First-principles data

formula	space group	theory	result
HoInSe2	R-3m	r²SCAN+rVV10	electron mass (in the ab plane) 0.55 m_e; electron mass (along c) 2.1 m_e
ReCuSr2O6	C2/m	r2SCAN	electron mass (along b) 1.1 m_e; electron mass (at 8° from the normal to the bc plane) 1.5 m_e; electron mass (at 8° from c) 2.5 m_e
AuRb2Br5	I4mm	r²SCAN+rVV10	electron mass (in the ab plane) 0.63 m_e; electron mass (along c) 32 m_e
TcCs3F7	P4/mbm	r2SCAN	electron mass (along c) 30 m_e